According to HSE06, vacancy-ordered double perovskite cesium hexachloroplatinate has an electron effective mass m* of 0.80 m_e.

According to r²SCAN, orthorhombic GaAl4PAs4 in Imm2, #44 (remark: doubtful) has an electron effective mass m* of 0.36 m_e.

At the LDA level, monoclinic NaBiPb2O6 in C2/m, #12 shows an electron effective mass m* of 0.53 m_e.

At the rVV10 level, triclinic Sn6H16O4P2 in P-1, #2 (remark: doubtful: it relaxed to a cell whose proportions differ from the given one's by over 8%) shows an electron effective mass m* of 0.52 m_e.

According to r²SCAN, tetragonal Pb3ZnS4 in P4/mmm, #123 (remark: doubtful) has an electron effective mass m* of 0.29 m_e.

At the r2SCAN+SOC level, triclinic C12H16Cl4N2O6Pt in P-1, #2 shows an electron effective mass m* of 2.28 m_e.

According to PBEsol, orthorhombic MgGa2Te4 in Aem2, #39 has an electron effective mass m* of 0.25 m_e.

At the MS-B86bl level, orthorhombic tridymite (silica) in C222_1, #20 (-2% [100] uniaxial strain) shows an electron effective mass m* of 0.56 m_e. Experimentally, SiO2 (amorphous) has an electron mass of 0.5 m_e (film, tunnelling effective mass, thermally grown thin oxide, Fowler-Nordheim tunnelling).

According to vdW-DF2, wolframite indium tantalate (-3% [100] uniaxial strain) has an electron effective mass m* of 1.04 m_e.

At the LDA level, triclinic BaAg2HfTeS2Se in P1, #1 (remark: doubtful) shows an electron effective mass m* of 1.00 m_e.

According to PBEsol, orthorhombic NaBBr4 in Cmcm, #63 has an electron effective mass m* of 0.39 m_e.

At the HSE06+D3 level, monoclinic AsS3F in Pc, #7 (using the PS3F cell parameters) shows an electron effective mass m* of 1.02 m_e.

According to r²SCAN, tetragonal ordered Hg0.5Cd0.5Te in P-4m2, #115 (remark: doubtful: the gap is so narrow that the bands may be inverted) has an electron effective mass m* of 0.02 m_e.

At the PBEsol level, BeCd4Se3Te2 in Imm2 shows an electron effective mass m* of 0.08 m_e.

According to PBEsol+D3, rhombohedral CsRb2Au3Sb2 in R-3m, #166 has an electron effective mass m* of 0.17 m_e.

At the PBEsol level, Ge2TeS3 in C2 (-0.5% uniaxial strain along [010]) shows an electron effective mass m* of 0.52 m_e.

According to r²SCAN, beta-tungsten trioxide in Pbcn, #60 (biaxially strained by -2% in the (001) plane) has an electron effective mass m* of 0.41 m_e. Experimentally, unstrained WO3 (P21/c) has an electron mass of 0.9 m_e (298 K, approximate value).

At the SCAN level, cubic cesium hexachlorotantalate (CsTaCl6) in F-43m, #216 shows an electron effective mass m* of 1.91 m_e.

According to PBEsol, KAlO2 in Pbca (+1.6% biaxial strain in the (001) plane) has an electron effective mass m* of 0.42 m_e.

According to HSE12, 1T-HfS2 in P-3m1 has an electron effective mass m* of 0.59 m_e.

According to rVV10, triclinic C4H8N10O8 in P-1, #2 (remark: doubtful) has an electron effective mass m* of 4.45 m_e.

According to HSE06+D3(BJ), orthorhombic C2N2O in Pbca, #61 has an electron effective mass m* of 0.83 m_e.

At the PBEsol level, rhombohedral BiIrF6 in R-3, #148 shows an electron effective mass m* of 0.89 m_e.

According to PBEsol, NaCl3 in R-3m (+1% uniaxial strain along [1-100]) has an electron effective mass m* of 0.73 m_e.